Experimentally, Co (fcc, Fm-3m) has a work function of 5 eV. With LDA on rescaled PBEsol geometries, we obtain for the (335) surface of cubic cobalt [Fm3̄m, cubic] (unreconstructed, vicinal to (111)) (remark: not checked against measurements) a vacuum work function of 5.07 eV. Calculations on a triangular Rh island of 6 atoms on the (111) surface of cubic rhodium metal [Fm3̄m, cubic] (unreconstructed, one layer high on the crystal's own sites, 6×6 cell, bounded by B steps (triangular microfacets)) with GGA-PBEsol yield a vacuum work function of 4.90 eV.